First-principles data

| Crystal | Case | Method | Distance from the chromium centre to a ligand oxygen atom [angstrom] | Distance from the chromium centre to a ligand carbon atom [angstrom] | C–Cr–C interatomic angle [deg] | Smallest ∠(C–Cr–O) [deg] | ∠(C–Cr–O)_max [deg] | O–Cr–O interatomic angle [deg] |
|---|---|---|---|---|---|---|---|---|
| gaseous CrO2Et2 | name: diethyldioxochromium | ωB97X-D3(BJ) | 1.547 | 1.961 | 114 | 107 | 108 | 113 |